Computed values

DFT (r2SCAN) run on ZnWN2 (space group P63/mmc) finished: bulk modulus = 289 GPa
r2SCAN+U run on CaMn(CO3)2 (space group R-3, no. 148) finished: bulk modulus = 96 GPa